Interstitial Cu at the Sb core of the 90° Shockley partial in gallium antimonide GaSb (space group F-43m) (Burgers vector 1/6⟨112⟩, line along ⟨110⟩, glide plane (111), core structure: glide set, with the double-period reconstruction, one defect per 17.3 Å of line) was studied in r²SCAN, where its dNN(Cu), bulk, q = +1 equals 2.59 angstrom and its q_Löwdin(Cu), bulk, defect charge +1 equals 0.77 e.